At the HSE06 hybrid DFT level, Pt4Mg3Al (I4/mmm) shows a density of states within about 0.2 eV of the Fermi level of 0.182 states/eV per atom, a shear modulus (Hill average) of 80.63 GPa, a Young's modulus (Hill average) of 205.1 GPa, an elastic constant C11 of 241.9 GPa, an elastic constant C12 of 120.2 GPa and an elastic constant C13 of 102.8 GPa.

According to r2SCAN-L, Hf4RhCu (Cmmm) has a density of states within about 0.2 eV of the Fermi level of 0.581 states/eV per atom.

At the r2SCAN+SOC level, LaCoIn6 (P4/mmm) shows a density of states within about 0.2 eV of the Fermi level of 0.408 states/eV per atom.

According to HSE06 hybrid DFT, Pd3InSn2 (P-6m2) (at 1 GPa) has a density of states within about 0.2 eV of the Fermi level of 0.298 states/eV per atom.

At the BLYP level, FeCo2Rh (Pmm2) (remark: not the ground state) shows a density of states within about 0.2 eV of the Fermi level of 1.451 states/eV per atom, a mean Fermi velocity of 2.201 10⁵ m/s, a spin polarisation near the Fermi level of -1.00 % and a largest spin moment on one atom of 2.416 μB.

At the rev-vdW-DF2 level, 1T-NbS2 (P-3m1) shows a density of states within about 0.2 eV of the Fermi level of 0.573 states/eV per atom and a mean Fermi velocity of 4.608 10⁵ m/s.

According to r2SCAN meta-GGA, Ta3Ni4 (I4/mmm) (+0.8% biaxial strain in the (110) plane) has a density of states within about 0.2 eV of the Fermi level of 0.463 states/eV per atom, an energy relative to the unstrained cell of 2.346 meV/atom and a mean in-plane stress, positive in tension of 3.350 GPa.

At the r2SCAN meta-GGA level, Mn2Ga2Si (P-3m1) (-3% biaxial strain parallel to (0001)) shows a density of states within about 0.2 eV of the Fermi level of 0.416 states/eV per atom, a spin polarisation near the Fermi level of -27.95 % and a largest spin moment on one atom of 2.408 μB.